Computed values

DFT-PBEsol predicts that α-LaB3O6 has a shear modulus of 54 GPa and a Young's modulus of 142 GPa.